Calculated properties

Ba4SbCl5 (No. 71) | r2SCAN | computed minimum direct energy gap: 1.583 eV
As3Se2 (No. 166) | BEEF-vdW | mean atomic volume: 24.0 Å^3/atom
Ba3ZnN2O (No. 123) | PBEsol | mean atomic volume: 21.4 Å^3/atom
Pb3SnS4 (No. 166) | SevenNet-0 (machine-learned potential) | mean atomic volume: 26.6 Å^3/atom